With r²SCAN, we obtain for the (110) surface of Sr2AgGa (P4/mmm) (5.4 Å film) (remark: doubtful) a density of states within about 0.2 eV of the Fermi level of 0.434 states/eV per atom.
Calculations on v_{As}⁰ (site 2 of 3) in In₆NAs₅ (Cm) (36-atom cell, chemical potentials of the pure elements) with GGA-PBEsol yield a formation energy of 1.76 eV.
Calculations on Ga_{Si} in Sc₃Zn₄Si₂ (P31m) (1/6 substitution) with GGA-PBEsol yield a density of states within about 0.4 eV of the Fermi level of 0.326 states/eV per atom.
Calculations on a (010) slab of Ti₃V₂C₅ (C2/m) (t_film = 4.2 Å) with r²SCAN yield a surface energy of 1.77 J/m2.
Calculations on HfScNbB6 (P-6m2) with RPA@r2SCAN yield a formation energy of -0.95 eV/atom.
With r2SCAN+D4, we obtain for v_{F}⁰ (5-fold site) in Fr₂CuF₅ (P4/mmm) (32-atom cell, chemical potentials of the pure elements) (remark: doubtful: it includes the strain energy of another functional's geometry) a formation energy of 1.56 eV.
Calculations on the (10-10) surface of ThNF (R-3m) (5.7 Å film) with HSE yield an electron affinity of 2.77 eV.
With HSE, we obtain for Te_{Se}⁰ (site 2 of 2) in KTlTeSe₄ (Cm) (simulation box of 28 atoms) a calculated widest gap near the Fermi level of 1.201 eV and a calculated gap between filled and empty levels of 1.201 eV.
Calculations on La₃Rh₂CuIn₃ (P31m) with HSE yield a density of states within about 0.4 eV of the Fermi level of 0.529 states/eV per atom.
Calculations on Cd₂HgSTe₂ (I-4m2) with PET-OMat-S (machine-learned potential) yield a volume of 32.9 Å³/atom.
Calculations on TlAsSe₃ (P2₁) with r²SCAN yield a mean electron effective mass of 0.26 m_e.
With SevenNet-0 (machine-learned potential), we obtain for a (100) slab of MgZn₂SSe₂ (I-4m2) (t_film = 7.9 Å) a surface energy of 0.40 J/m2.
Calculations on v_{Sn}⁰ in CuSnSb (P3m1) (27-atom cell, chemical potentials of the pure elements) with GGA-PBEsol (remark: doubtful) yield a formation energy of 1.28 eV.
With GGA-PBEsol, we obtain for Hf_{Ta} (site 2 of 2) in LaLuTa₂O₈ (P2) (1/4 substitution) a net spin moment of the cell of 0.945 μB and a largest spin moment on one atom of 0.191 μB.
With r²SCAN, we obtain for Mg₁₁AuZn₂Ga₂ (P1) (distant pair) a density of states within about 0.4 eV of the Fermi level of 0.350 states/eV per atom.
With GGA-PBEsol, we obtain for a (100) film of AgAlO2 (about 11 Å thick, with Au for the outermost Ag) an electron affinity of 4.44 eV.